DFT results

ordered CsSnBrCl<sub>1.5</sub>I<sub>0.5</sub> in Amm2, no. 38 by r2SCAN (remark: doubtful: the cell and its end members may not have kept one structure) => mixing energy relative to Cs<sub>2</sub>Sn<sub>2</sub>Cl<sub>5</sub>I and Cs<sub>2</sub>Sn<sub>2</sub>Br<sub>5</sub>I in the Amm2 structure -3.755 meV/atom
ordered CsSnBr<sub>2</sub>Cl<sub>0.5</sub>I<sub>0.5</sub> in Amm2, no. 38 by SevenNet-l3i5 (machine-learned potential) (remark: doubtful: the cell and its end members may not have kept one structure) => mixing energy relative to Cs<sub>2</sub>Sn<sub>2</sub>Cl<sub>5</sub>I and Cs<sub>2</sub>Sn<sub>2</sub>Br<sub>5</sub>I in the Amm2 structure -1.179 meV/atom
ordered CsSnBr<sub>1.5</sub>ClI<sub>0.5</sub> in Amm2, no. 38 by WC (remark: doubtful: it includes the strain energy of another functional's geometry) => mixing energy relative to Cs<sub>2</sub>Sn<sub>2</sub>Cl<sub>5</sub>I and Cs<sub>2</sub>Sn<sub>2</sub>Br<sub>5</sub>I in the Amm2 structure 2.280 meV/atom